Compound  System  Method  Remark  Result
bilayer of H-WSTe (S-W-Te from the bottom) sliding from AbA BaB to AbA CbC stacking  stacking written from the bottom layer up, anion sites capitalized  optB86b-vdW  not checked against measurements; rough, as the gap is nearly or fully closed; sensitive to the choice of valence shells  interlayer binding energy per unit area in the AbA BaB configuration 26.40 meV/Å^2; interlayer sliding barrier starting from the AbA BaB configuration 31.73 meV per unit cell; areal energy barrier for lateral sliding out of the AbA BaB stacking order 3.277 meV/Å^2; sliding barrier height (initial stacking AbA CbC) 3.41 meV per unit cell; peak interlayer shear stress on sliding from AbA BaB stacking 657 MPa
antiparallel bilayer of GaSe-type AlSe on PtSe2 sliding from AbC AccA to AbC BaaB stacking  registry given bottom first, anions in caps, strained to a shared lattice constant a  optB86b-vdW  not checked against measurements; sensitive to the choice of valence shells  interlayer binding energy (in AbC BaaB stacking) 20.41 meV/Å²; per-cell sliding energy barrier out of AbC BaaB stacking 17.97 meV per unit cell; sliding barrier per area (out of AbC BaaB stacking) 1.491 meV/Å²; E_barrier for interlayer sliding out of AbC AccA stacking 16.90 meV per unit cell; peak interlayer shear stress (out of AbC BaaB stacking) 341 MPa
5-layer WS2 (stacking AbA, BaB, AcA, CaC, AcA)  stacking written from the bottom layer up, anion sites capitalized  rev-vdW-DF2  not checked against measurements; this method probably binds layers somewhat too strongly  interlayer binding energy Eb per interface 22.79 meV/Å^2
a 5-layer stack of MoS2 in AbA BcB CaC AcA CbC stacking  sites lettered from the bottom, anions in capitals  rev-vdW-DF2  not checked against measurements; this method probably binds layers somewhat too strongly  interlayer binding energy Eb per interface 22.69 meV/Å^2